Compound	Functional	Remark	Valence band step from the substrate to the film [eV]	Conduction band step from the substrate to the film [eV]
tetragonal BaO2(110) grown on tetragonal NiSi3P4(100), coincidence cell 2	r2SCAN+rVV10 with HSE06 band edges	-	-0.618	2.33
cubic Ge(100) grown on L-Mg2NF(001)	r2SCAN+rVV10 with HSE06 band edges	-	2.82	-0.181
cubic NaF(100) grown on tetragonal InGaSb2(001) [zincblende (100)]	r2SCAN+rVV10 with HSE06 band edges	-	-5.84	2.89
orthorhombic InS(010) grown on cubic GaAs(110)	r2SCAN+rVV10 with HSE06 band edges	-	-0.562	0.0197
B1 LiH(100) grown on tetragonal Ba2ZrO4(001)	r2SCAN+rVV10 with HSE06 band edges	-	1.26	0.610
rhombohedral RbNdS2(10-14) grown on cubic BaF2(110), coincidence cell 2	r2SCAN+rVV10 with HSE06 band edges	4f levels left out	4.15	-1.61
hexagonal AlN(10-10) grown on M-GdNbO4(110), coincidence cell 2	r2SCAN+rVV10 with HSE06 band edges	4f levels left out	1.21	1.66
cubic BeSe(111)B grown on rhombohedral BaTiF6(11-20), coincidence cell 4	r2SCAN+rVV10 with HSE06 band edges	-	5.84	2.54
tetragonal AlGaAs2(100) [zincblende (110)] grown on NaCl-type TmN(100)	r2SCAN+rVV10 with HSE06 band edges	4f levels left out	0.657	1.47
P-4m2 AlInAs2(001) [zincblende (100)] on Im-3 IrP3(100)	r2SCAN+rVV10 with HSE06 band edges	-	-1.13	-0.423
tetragonal BaMoO4(001) grown on tetragonal BaTiO3(100)	r2SCAN+rVV10 with HSE06 band edges	-	-1.52	0.721
chalcopyrite CaGeN2(110) grown on monoclinic LuTaO4(010)	r2SCAN+rVV10 with HSE06 band edges	-	2.82	1.12
cubic SrTiO3(100) grown on rhombohedral NaYS2(10-14)	r2SCAN+rVV10 with HSE06 band edges	-	-1.67	-1.52
P4/nmm LaOF(100) on P-4m2 AlInAs2(100) [zincblende (110)]	r2SCAN+rVV10 with HSE06 band edges	-	-3.06	1.94
rhombohedral MoS2(0001) grown on cubic antiperovskite K3OI(100)	r2SCAN+rVV10 with HSE06 band edges	-	-0.377	-1.32
Pm-3m TlBr(100) on P42/mnm MgH2(100)	r2SCAN+rVV10 with HSE06 band edges	-	2.34	-0.694
cubic Ge(100) grown on orthorhombic Ba2PdF6(100)	r2SCAN+rVV10 with HSE06 band edges	-	3.31	-0.0402
hexagonal BeO(10-10) grown on cubic KCl(100)	r2SCAN+rVV10 with HSE06 band edges	-	-0.141	2.86
B3 AlSb(110) grown on cubic CsH(100)	r2SCAN+rVV10 with HSE06 band edges	-	-0.560	-2.23
cubic AlP(110) grown on NaCl-type NaI(110)	r2SCAN+rVV10 with HSE06 band edges	-	0.668	-1.54
cubic CaS(100) grown on trigonal MgAl2C2(0001)	r2SCAN+rVV10 with HSE06 band edges	-	-2.11	-1.24
orthorhombic Rb2Se3(010) grown on cubic Si(110), coincidence cell 4	r2SCAN+rVV10 with HSE06 band edges	-	-0.715	-0.286
trigonal Si3N4(10-10) grown on cubic Rb2O(110)	r2SCAN+rVV10 with HSE06 band edges	-	-0.474	2.92
cubic AlP(110) grown on rhombohedral MoS2(0001)	r2SCAN+rVV10 with HSE06 band edges	-	-0.601	0.253